{"compound": "C on N's site with added H near the interface of Al2O3 on GaN(0001)", "system": "1.5 Å into the GaN from interface 1, the Ga face, (0001), of GaN against Al2O3", "method": "HSE06", "remark": "one site in one model; its depth differs with its charge; this method missed its lab check", "isotropic hyperfine constant a_iso for C-13 on the atom carrying the most spin, charge state +1 [MHz]": 36.1}
{"compound": "C_O with added H near the a-Al2O3/a-InGa3Zn2O8 interface", "system": "1.0 Å into the amorphous InGa3Zn2O8 from interface 1", "method": "HSE06", "remark": "one site in one model; this method missed its lab check", "isotropic hyperfine constant a_iso for C-13 on the atom carrying the most spin, charge state 0 [MHz]": 106.1}
{"compound": "carbon interstitial (C_i) in the vicinity of the SiO2–4H-SiC(1-100) interface", "system": "1.0 Å into the amorphous SiO2 from interface 1, bonded to 1 C + 1 O at charge +2, bonded to 1 O at charge -2", "method": "HSE06", "remark": "one site in one model; its rebonding leaves an atom further out short of a bond; this method missed its lab check", "isotropic hyperfine constant a_iso for C-13 on the atom carrying the most spin, charge state -1 [MHz]": 349.3}